Calculated properties

| crystal | symmetry | method | mean atomic volume [Å³/atom] |
|---|---|---|---|
| Al2NP | R-3m | BLYP | 13 |
| AlTaAs | C2 | PET-OMat-S (machine-learned potential) | 16 |